DFT results

ordered Hf0.5Zr0.5GeO4 in P422 (under biaxial strain of +1.2% in the (001) plane) was studied in GGA-PBEsol, where its relative change in the (001) interplanar spacing equals -0.734 %. Within MACE-MPA-0 (machine-learned potential), ordered Sn0.5Si0.5O2 in Pc is found to have an arithmetic mean of the Voigt and Reuss shear moduli of 28.06 GPa, a VRH Young's modulus of 67.61 GPa, a Voigt-Reuss-Hill Poisson ratio ν_VRH of 0.205, a longitudinal acoustic velocity (polycrystalline average) of 4.596 km/s, an aggregate shear-wave velocity VS of 2.800 km/s and a θD from elastic constants of 363.2 K. ferroelectric orthorhombic zirconia (under biaxial strain of +1% in the (001) plane) was studied in GGA-PBEsol (remark: doubtful), where its electron effective mass equals 1.89 m0. ScAg2YH8 in I-4 was studied in GGA-PBEsol, where its directional harmonic mean hole mass ⟨1/mh*⟩⁻¹ equals 0.358 m0. CoFe3B4 in Pm was studied in WC, where its magnetic moment equals 0.4 μB per atom. SnS2 in I-42d was studied in MACE-MPA-0 (machine-learned potential), where its elastic tensor component C44 equals 13.93 GPa, its Voigt-Reuss-Hill Poisson ratio ν_VRH equals 0.211, its longitudinal acoustic velocity (polycrystalline average) equals 2.468 km/s, its aggregate shear-wave velocity VS equals 1.493 km/s and its θD from elastic constants equals 158.6 K. Within r2SCAN+rVV10, 3R-molybdenum diselenide is found to have a lowest ω_opt(Γ) (< 0 if imaginary) of 169.5 cm^-1. RuTiO3 in R-3 was studied in revTPSS (remark: doubtful: the gap is so narrow that the bands may be inverted), where its directional harmonic mean hole mass ⟨1/mh*⟩⁻¹ equals 2.709 m0. Within SevenNet-0 (machine-learned potential), Cu3TeS3Cl in R3m (under biaxial strain of +0.8% in the (0001) plane) is found to have a strain energy per atom of 0.163 meV/atom and a mean in-plane stress (negative in compression) of 0.221 GPa. Within GGA-PBEsol, Cs2Te (cesium telluride) in Fdd2 is found to have a calculated band gap Eg of 1.9 eV. In the lab, Cs2Te (Pnma) shows a band gap of 3.3 eV. Sn8ZnPt in C222 (keeping the NiZnSn8 lattice) was studied in GGA-PBE, where its mean NN distance equals 2.826 Å and its ⟨d⟩ from the Pt site to its 8 NNs equals 2.822 Å. HfMgK2O4 in C2/m (-2% uniaxial strain parallel to [001]) was studied in GGA-PBEsol, where its electron effective mass equals 0.73 m0. ordered CoGa0.5Al0.5 in P4/mmm (+2% uniaxial strain parallel to [110]) was studied in GGA-PBEsol, where its lowest ω_opt(Γ) (< 0 if imaginary) equals 183.7 cm^-1. Within rev-vdW-DF2, HfPbO2S in P4/mmm (under 5 GPa) is found to have an average volume per atom of 17 Å3/atom. Within GGA-PBE, WSiC2 in P63mc (under biaxial strain of -2% in the (0001) plane) is found to have a relative change in the (0001) interplanar spacing of 0.987 %. Within GGA-PBEsol, ZnTe (zinc telluride) in P63mc is found to have an a-axis length of 4.292 Å, a lattice constant c of 21.06 Å, a ρ of 5.723 g/cm³, a mean NN distance of 2.628 Å, a distance from zinc to the closest atom in its first coordination shell of 2.626 Å and a distance from zinc to the furthest atom in its first coordination sphere of 2.637 Å. When ZnTe (cubic, F-43m) is measured, the density is 5.51 g/cm³ (298 K).